DFT results

rev-vdW-DF2 run on atomic H adsorbed on Ir(111) precovered with 5.8 NH per nm², 1.03 nm² cell finished: shortest bond from adsorbate H to surface Ir = 1.61 Å